First-principles data

## CoKS2 (space group C2/c, #15)
r²SCAN results
volume per atom: 24 Å³/atom

## AcRbS2 (space group R-3m, #166)
HSE results
formation energy from the elements: -2.1 eV per atom

## Co2CsAs2 (space group I4/mmm, #139), compare: mixture
DFT-LDA results
V_LDA: 19.91 Å³/atom
energy of formation ΔE_f (DFT-LDA): -0.490 eV per atom

## Ni3CuLi4O8 (space group C2/m, #12)
r²SCAN+U results
volume per atom: 9 Å³/atom

## HfTa3Te (space group P4/nmm)
r²SCAN+rVV10 results
volume per atom: 21 Å³/atom

## HgPbTl2Se4 (space group I-42m, #121)
r²SCAN+rVV10 results
volume per atom: 28 Å³/atom

## PdMnTl2Cl6 (space group C2, #5)
r²SCAN+U results
formation energy from the elements: -1.2 eV per atom

## RuCsSb (space group P4/nmm, #129)
GGA-PBE results
magnetization M: 0.0 μB per atom